First-principles data

* amorphous SiO2 with 4.1 OH per nm², reaction O-H* + Ru(acac)2(CO)2 → O-Ru(acac)(CO)2* + Hacac (Ru(acac)2(CO)2 = bis(acetylacetonato)dicarbonylruthenium) at a full inhibitor layer of acetic acid (bound by AcOH + OH* → C2H3O2* + H2O; 3.4 per nm²), less one molecule per cell,, 1.45 nm² cell, gas at 10 Pa: transition-state theory on r2SCAN+rVV10 (remark: not checked against measurements; one patch of a glass that a learned potential made; the slab has a lower form; with estimated vibrations) common logarithm of k_des in s⁻¹ for the volatile product at 250 °C 8.8, log10 of the reactive sticking coefficient at 250 °C -11.8